| Compound | System | Functional | Remark | Result |
|---|---|---|---|---|
| β-Si3N4 (0001) with surface densities of 6.0 nm⁻² for NH2 and 6.0 nm⁻² for NH | C atom (bonded to 3 H and Al; one of 3 alike) of intact adsorbed AlMe3, adsorption density 0.67 nm⁻² | HSE06 ΔSCF on r²SCAN+rVV10 geometries | its lab check passed, but had no case like this | BE(C 1s) relative to E_vac of the surface prior to adsorption (single-line experimental calibration) 286.93 eV |
| Si dangling bond (backed by two N and one O) with added O near the interface of Si4O5N2 on Si(001) | z = 1.9 Å into amorphous Si4O5N2, with z = 0 at interface 1 | HISS | one site in one model; shallow levels aren't counted; a lower structure may be missing; the passivant also bonds to other atoms | stable charge state throughout the Si band gap -1 e |
| amorphous In-Ga-Zn oxide (In:Ga:Zn = 4:2:3) | O atom (bonded to 2 In, 1 Ga and 1 Zn; to 2 In and 1 Ga without the defect; 2.76 Å from the defect) at an O vacancy (charge 0; the missing O was bonded to 3 In and 1 Zn; nearest metals In at 1.8 Å, Zn at 1.8 Å, In at 2.5 Å, In at 3.1 Å and Zn at 3.6 Å) | HSE06 on r²SCAN geometries | such values missed their lab check; a learned potential made the glass | ¹⁷O NMR quadrupolar coupling parameter C_Q 2.98 MHz |
| thermal ALD of Al3Sc on Al/Sc-terminated Al3Sc(111) from Sc(N(CH3)2)3, then Al(CH3)2Cl, then H2 | doses: 10 Pa for 2 s then 100 Pa for 10 s then 100 Pa for 10 s, with 5 s purges | a mean-field microkinetic model on rev-vdW-DF2 (worse than guessing on published processes) | this model missed its lab check; growth from the precursor alone may be false; the model has no sink for the precursor's carbon, so any that stays limits growth; saturation is unsure, as dense layers rebuild the surface; the cycles deposit an excess of the co-reactant's metal, with solid C favoured; the co-reactant alone keeps depositing its own metal | net Al gain per ALD cycle at a substrate temperature of 400 °C 40 atoms/nm²; net Sc gain per ALD cycle at a substrate temperature of 400 °C 0.00 atoms/nm² |
| Mg in place of one Cu atom 3.7 Å below the Cu(110) surface | - | r²SCAN+rVV10 on rescaled rev-vdW-DF2 geometries | the same calculation in rev-vdW-DF2 missed its lab check on pure metals | substitutional formation energy E_form (Mg supplied by solid magnesium, Cu removed to solid copper) 0.09 eV |
| gas-phase dissociation SbH2(tBu)⁻ → SbH2 + tBu⁻ | - | ωB97M-V//ωB97X-D3(BJ) | not checked against measurements; the ion is at best metastable | dissociation energy at 0 K 1.61 eV |
| gaseous OsO3F | name: fluorotrioxoosmium | ωB97X-D3(BJ) | - | shortest distance from the central osmium atom to a ligand oxygen atom 1.680 Å; largest Os–O separation between centre and ligand 1.720 Å; R_Os–F 1.866 Å; smallest fluorine–osmium–oxygen angle 93 deg; maximum F-Os-O angle 113 deg; smallest oxygen–osmium–oxygen angle 109 deg |
| amorphous In-Ga-Zn-O (In:Ga:Zn = 1:2:1) | O atom (bonded to 2 In, 1 Ga and 1 Zn at 1.89 to 2.32 Å), sample 4, generated by quenching, no defect introduced | r²SCAN with semicore states | such values missed their lab check; a learned potential made the glass | ¹⁷O NMR quadrupolar coupling parameter C_Q -3.83 MHz |